Simulation summary

Task: estimate the r2SCAN result for HfFeSi in P-62m.
Answer: bulk modulus B0 156 GPa

Q: What does r2SCAN give for Sr₂Ir₂Ga in No. 15?
A: The magnitude of e²qQ/h at the Ga site is 36.2 MHz and the highest Ga NQR frequency is 19.6 MHz.

Q: What does r2SCAN+rVV10 give for Ba₂CuSb₂ in No. 12?
A: The principal component of the electric field gradient at the copper site is 6.57 ×10²¹ V/m², the electric field gradient asymmetry η at the copper nucleus is 0.32, the magnitude of e²qQ/h at the Cu site is 34.9 MHz and the highest Cu NQR frequency is 17.8 MHz.

Task: estimate the r2SCAN result for FeAu in No. 123.
Answer: Drude plasma frequency 7.29 eV, vF,rms 7.70 ×10⁵ m/s, product of resistivity and mean free path 8.81 ×10⁻¹⁶ Ω m², lowest free-carrier plasma energy 6.90 eV, plasma frequency along the direction where it is highest 7.47 eV and figure of merit ρλ along the optimal transport axis 8.20 ×10⁻¹⁶ Ω m²

Q: What does r2SCAN give for VCrRhPt in No. 119?
A: The average Bader volume of V is 9.7 Å^3, the average Bader volume of Cr is 10.3 Å^3, the average Bader volume of Rh is 16.5 Å^3 and the average Bader volume of Pt is 19.1 Å^3.

Task: estimate the r2SCAN+rVV10 result for CsTbCdSe₃ in No. 63 (remark: 4f levels left out).
Answer: calculated aV (lowest direct gap) -1.01 eV and bulk modulus under hydrostatic loading 25.8 GPa

Q: What does r2SCAN+rVV10 give for C₁₂H₁₂CdCl₂N₂ in No. 15?
A: The principal component of the electric field gradient at the chlorine site is -6.49 ×10²¹ V/m², the electric field gradient asymmetry η at the chlorine nucleus is 0.67, the magnitude of e²qQ/h at the Cl site is 12.8 MHz and the highest Cl NQR frequency is 6.87 MHz.

Task: estimate the r2SCAN+U+rVV10 shifted to the HSE06 gap result for KLiCoCl₄ in No. 11.
Answer: refractive index at 589 nm for light polarized along b 1.67, n(589 nm) at 15° from c 1.67 and n(589 nm) at 29° from the a axis 1.71

Q: What does r2SCAN give for BiCuTeO₆ in No. 13?
A: The electron DOS effective mass is 5.2 mₑ, the effective conduction band density of states (300 K) is 3e+20 cm^-3, the splitting between the lowest CB and the next like-spin CB is 0.02 eV, the effective hole mass is 5.4 mₑ, the valence-band density-of-states effective mass is 4.2 mₑ and the valence-band effective DOS at 300 K is 2.1e+20 cm^-3.

Q: What does r2SCAN give for Fe₁₃Si₂ in No. 2?
A: The elastic tensor component C45 is 15.4 GPa, the elastic tensor component C46 is 22.9 GPa and the elastic tensor component C56 is 5.1 GPa.

Q: What does r2SCAN give for Y5Sc3Se8 in R-3m?
A: The Y-4d N(EF) per eV per Y atom is 0.72, the Sc-3d N(EF) per eV per Sc atom is 1.23 and the Se-4p N(EF) per eV per Se atom is 0.071.

Task: estimate the r2SCAN result for ZrRh₃Si₂ in No. 12.
Answer: average Bader volume of Zr 14.0 Å^3, average Bader volume of Rh 17.9 Å^3 and average Bader volume of Si 11.4 Å^3